Simulation summary

r2SCAN+rVV10//rev-vdW-DF2 predicts that the splitting of adsorbed SiHI into adsorbed SiH and one iodine adatom on the silicon-terminated (210) face of HfSi (axis lengths b < c < a) (remark: not checked against measurements) has an energy of reaction with all species adsorbed separately of 0.01 eV.
rev-vdW-DF2 predicts that an ordered monolayer of the phosphonic acid C18H39O3P (R-PO(OH)2 → RPO3* + H2, R = octadecyl) on clean NiAl(110) (3.46 × 10¹⁴ molecules/cm², 2 per cell) (remark: this kind of calculation missed its lab check; such tilts were far too large; the molecules pull a cation off the surface, and may etch it) has an average tilt of the tails away from the perpendicular to the surface of 53.5 deg.
RPBE//rev-vdW-DF2 predicts that Ir(100) with adsorbed CF (remark: the same calculation in rev-vdW-DF2 missed its lab check) has a formation energy taking CH4(g), HF(g) and H2(g) as reference states of 1.42 eV.
r2SCAN+rVV10//rev-vdW-DF2 predicts that SiH2I2* dissociation to SiHI2* + H* on the Co/Si termination of CoSi(100), EtCp-precovered at 1.9 nm⁻² (periodic surface cell of 1.56 square nanometres) (remark: not checked against measurements; it may split as it lands; the slab's lower magnetic state isn't used) has an energy of reaction with all species adsorbed separately of 0.05 eV.